Computed values

crystal, system, method, remark, bond dissociation energy at 298 K (as an enthalpy) [kJ/mol]
the gas-phase reaction Cu(hfac)2(py) → Cu(hfac)2 + pyridine, "hfac: hexafluoroacetylacetonato, py: pyridine", r2SCAN-D4//PBE0-D3(BJ), this method missed its lab check, 73.3